First-principles data

Calculations on SiI₃OCH(CH₃)₂ on (131)-oriented C54 TiSi₂ with a mixed Si/Ti terminating layer (crystal axes chosen so that a < b < c) with r2SCAN+rVV10//rev-vdW-DF2 (remark: the same calculation in rev-vdW-DF2 missed its lab check on binding energies; an adsorbate has partly split; some starts fell apart, so it may be short-lived) yield a harmonic free energy of adsorption at 10 Pa and 200 °C of -1.36 eV, a harmonic free energy of adsorption at 10 Pa and 300 °C of -1.07 eV and a harmonic free energy of adsorption at 10 Pa and 400 °C of -0.78 eV. With ωB97M-V/SMD//B3LYP-D4 with no outer waters and a literature proton hydration energy, we obtain for the aqueous equilibrium [Cu(C6H5N3)(H2O)2]⁺ ⇌ [Cu(C6H4N3)(H2O)] + H2O + H⁺ (ligand, in any protonation state: benzotriazole) (remark: this method missed its lab check; the method's mean absolute error on like measurements is 4.1 log units) an acidity constant pK_a at 25 °C of 4.0 and a ΔG°_rxn(25 °C) of 22.7 kJ/mol. Calculations on an isolated pair of neutral S and Cs atoms (lowest electronic state found, head-on collision, by centre-of-mass energy) with scalar-relativistic Hartree-Fock (remark: not checked against measurements) yield a distance of closest approach r_0 at E = 1000 eV of 0.588 Å and a distance of closest approach r_0 at E = 3000 eV of 0.3942 Å. Calculations on trimethylaluminum (TMA) adsorbed on clean Ta(110) (not dissociated, surface concentration 0.81E14 cm-2) with vdW-DF2 (remark: the same calculation in r2SCAN+rVV10 missed its lab check; counts from the monomer, though the vapour can be largely dimers; at best metastable, as a reacted form is lower in r2SCAN+rVV10) yield an adsorption energy (negative if bound) of -0.78 eV. Calculations on the gas-phase protolysis Rh(Me-amd)(CO)2 + HCOOH → Rh(HCOO)(CO)2 + HMe-amd (HMe-amd: N,N'-dimethylacetamidine, Me-amd: N,N'-dimethylacetamidinate) with PW6B95-D3(BJ)//ωB97X-D3(BJ) (remark: the same calculation in ωB97M-V missed its lab check on transition metals' reaction enthalpies) yield an enthalpy of reaction at 298 K of 12.4 kJ/mol. With DD-PBE0 on HSE06 geometries, we obtain for Mn on In's site in bixbyite In2O3 [Ia-3] (charge 0, spin 2, on the In site with 6 O at a mean 2.19 Å, about C2 symmetry, nucleus: O with 3 In at 2.10 to 2.18 Å and 1 Mn at 2.30 Å, 2.3 Å from the atom with the most spin, mean of 2 alike) an isotropic hyperfine interaction with the oxygen-17 nucleus of -11.2 MHz, an anisotropic ¹⁷O hyperfine coupling constant b (A∥ = a + 2b) of -2.26 MHz, a ¹⁷O C_Q of -1.73 MHz and a net unpaired spin inside the atomic Voronoi polyhedron of 0.058 electrons. Calculations on a freestanding HfO₂ membrane with (111) faces and 5 cation layers, derived from the polar oIII polymorph (Pca2_1) (polar along c, 1×2 lateral cell, O²⁻ excess on the positive face and equal deficit on the negative face, each 1 per 90 Å²) with r2SCAN+rVV10 (remark: not checked against measurements) yield an interlayer separation Δz between cation planes 1 and 2 (plane 1 at the positive polar surface) of 2.959 Å, an interlayer separation Δz between cation planes 2 and 3 (plane 1 at the positive polar surface) of 2.932 Å, an interlayer separation Δz between cation planes 3 and 4 (plane 1 at the positive polar surface) of 2.941 Å and an interlayer separation Δz between cation planes 4 and 5 (plane 1 at the positive polar surface) of 2.937 Å. With PBEsol (partly with r2SCAN force constants) + T-matrix and Boltzmann transport, we obtain for interstitial Mo in zinc-blende GaAs [F-43m] (neutral) (remark: the same calculation in r2SCAN missed its lab check; from a small supercell, whose images affect the defect strongly; the force constants are rough) a defect density required to reduce the lattice thermal conductivity by 10% at room temperature of 5.1e+18 cm^-3 and a defect density required to reduce the lattice thermal conductivity by 50% at room temperature of 1e+20 cm^-3. With HSE06 on r2SCAN geometries, we obtain for an O atom (bonded to 1 In, 1 Ga and 1 Zn; 2.72 Å from the defect) at an O vacancy holding two H (charge 0; as two H on metals; the missing O was bonded to 2 In, 1 Ga and 1 Zn; nearest metals In at 1.6 Å, Ga at 1.8 Å, Zn at 2.7 Å, In at 3.3 Å and Ga at 3.8 Å) in amorphous In-Ga-Zn oxide (In:Ga:Zn = 1:3:2) (remark: such values missed their lab check; a learned potential made the glass; the structure isn't a minimum in HSE06; includes a lasting rearrangement of the glass) a ¹⁷O NMR quadrupolar coupling parameter C_Q of 4.66 MHz. Calculations on a full inhibitor layer of butanal (bound by butanal → C4H7O* + ½ H2) on clean molybdenum (110) surface (supercell area 1.54 nm², surface density 5.9 molecules per nm²) with r2SCAN+rVV10 yield a mean d(C-Mo) of the bonds to the surface of 2.39 Å, a mean d(O-Mo) of the bonds to the surface of 2.19 Å, a mean net Bader charge of the largest adsorbed fragment per molecule of -0.93 e and a dipole moment change per cell with respect to the uninhibited surface (positive end outward = positive) of 1.40 e Å. With binary-encounter-Bethe (BEB) theory on Hartree-Fock orbitals with an ωB97M-V threshold, we obtain for gaseous ZnEtCl (name: chloro(ethyl)zinc) (remark: not checked against measurements) a peak total electron-impact ionisation cross-section of 11.3 Å² and an electron energy E_max at peak ionization cross section of 76 eV. With r2SCAN meta-GGA, we obtain for Pt (platinum) [Fm3̄m] (under (001)[110] shear, all other stress components relaxed) (remark: this method missed its lab check; a lower, probably false magnetic state was set aside; sensitive to the electronic smearing; in r2SCAN an instability sets in before the peak) an ideal shear strength (ISS) taken as the first peak in true stress of 4.06 GPa and a τ_ideal/G of 0.079.